r²SCAN with HSE06 band edges predicts that interstitial H in smithsonite (ZnCO3) [R-3c] (in the growth that favours it most) has an energy of defect formation with the Fermi level at the gap centre of 1.79 eV.
r²SCAN with HSE06 band edges gives antisite phosphorus on the cadmium sublattice (PCd) in chalcopyrite cadmium germanium diphosphide [No. 122] (at the defect's most favorable μ limit) an energy of defect formation with the Fermi level at the gap centre of 1.95 eV.